DFT results

At the PET-MAD-S 1.6 (machine-learned potential) level, Ga₆AlP₆Sb (R3m) shows a formation energy of -0.47 eV per atom.
At the r2SCAN level, TaVSi (P4/nmm) shows a formation energy of -0.63 eV per atom.
According to SevenNet-0 (machine-learned potential), Ba3Bi2P4 (C2/c) (remark: doubtful: it relaxed to a cell whose proportions differ from the given one's by over 8%) has a formation energy of -0.69 eV per atom.
At the PET-OMAD-S (machine-learned potential) level, Al₂Ga₂BP₅ (R3m) (R3m atomic arrangement with 0% mixed pairs) shows a formation energy of -0.32 eV per atom.
According to LDA, Ir3Te4 (R-3m) (remark: doubtful: it includes the strain energy of another functional's geometry) has a formation energy of 0.11 eV per atom.
At the PET-OMat-S (machine-learned potential) level, Mo₂Ag₃Co₃ (Amm2) shows a formation energy of 0.49 eV per atom.
According to PBEsol, TaVGe (Imma) has a formation energy of -0.30 eV per atom.
According to rSCAN, Pb₂CdS₃ (I4/mmm) (remark: doubtful: it includes the strain energy of another functional's geometry) has a formation energy of -0.67 eV per atom.
According to TM, GeHfO₃ (Pm3̄m) has a formation energy of -2.23 eV per atom.
At the r2SCAN level, orthorhombic Sb₂Se₃ (Pnma) (remark: doubtful: it includes the strain energy of another functional's geometry) shows a formation energy of -0.28 eV per atom. When Sb2Se3 (Pnma) is measured, the formation enthalpy is -127 kJ/mol (orthorhombic).
At the MACE-MPA-0 (machine-learned potential) level, Hf₃RhNi₂Al₃ (P6̄2m) shows a formation energy of -0.71 eV per atom.
At the RPA@r²SCAN level, Ti₃MoCN (Amm2) (remark: doubtful: it includes the strain energy of another functional's geometry) shows a formation energy of -0.86 eV per atom.
At the LDA level, MoPt₄Se₁₀ (C2/m) (remark: doubtful: it includes the strain energy of another functional's geometry) shows a formation energy of -0.28 eV per atom.
At the HSE06 level, SnPtS₄ (P2/c) shows a formation energy of -0.45 eV per atom.
At the PBEsol level, UAgAl (P6₃/mmc) shows a formation energy of 0.07 eV per atom.
At the r2SCAN level, Co₆Sn₅Al (Cmmm) (ferromagnetic order) shows a formation energy of 0.14 eV per atom.
According to revTPSS, NiAgB2Br8 (P-3m1) (remark: doubtful: it includes the strain energy of another functional's geometry) has a formation energy of -0.23 eV per atom.
At the SCAN level, BaCaRuInO₆ (F4̄3m) (remark: not the ground state; doubtful: it includes the strain energy of another functional's geometry) shows a formation energy of -2.19 eV per atom.
According to r2SCAN, HfZr₆In (Cmmm) (Cmmm-ordered) has a formation energy of -0.11 eV per atom.
At the WC level, Ca₃HfMoO₇ (I4mm) (remark: doubtful: it includes the strain energy of another functional's geometry) shows a formation energy of -2.98 eV per atom.
According to PET-OMAD-S (machine-learned potential), Ti₂ZrSiGe₅ (C2) has a formation energy of -0.54 eV per atom.
According to MACE-MPA-0 (machine-learned potential), Ta₄W₅ (I4/mmm) has a formation energy of -0.08 eV per atom.
According to WC, LiZn₂GaS₄ (I4̄2m) (remark: doubtful: it includes the strain energy of another functional's geometry) has a formation energy of -0.91 eV per atom.
At the PBEsol level, NaFeS₂ (I4̄2d) shows a formation energy of -0.68 eV per atom.
According to vdW-DF2, TiSe₂ (R3̄m) has a formation energy of -1.11 eV per atom.
According to r2SCAN, WGaCl₆ (F4̄3m) has a formation energy of -0.93 eV per atom.
At the AM05 level, Fe4CoPt3 (P4/mmm) (remark: doubtful: it includes the strain energy of another functional's geometry) shows a formation energy of -0.14 eV per atom.
At the MACE-MPA-0 (machine-learned potential) level, Li₂CP₂ (I4/mmm) (remark: doubtful: it relaxed to a cell whose proportions differ from the given one's by over 8%) shows a formation energy of 0.00 eV per atom.
According to PET-OMAD-S (machine-learned potential), Cu2HgGeSeS2Te (Cm) has a formation energy of -0.22 eV per atom.
At the r2SCAN level, ZrSnSi₆C₄Ge₄ (Amm2) shows a formation energy of 0.21 eV per atom.
According to r²SCAN-L, MoGa (Pm3̄m) has a formation energy of 0.19 eV per atom.
At the revTPSS level, SrAgO₂ (Cmmm) (remark: doubtful: it includes the strain energy of another functional's geometry) shows a formation energy of -1.43 eV per atom.